Formula & Case & Theory & Remark & Reaction enthalpy at 298 K [eV] \\
\hline
reaction Mo(PhEt)2(g) → Mo(s) + 3/2 cyclo[C(CHCH2)CHCHCHCHCH](g) + 2 C2H4(g) & PhEt: ethylbenzene & ωB97M-V with measured sublimation enthalpies & this method missed its lab check & 0.91 \\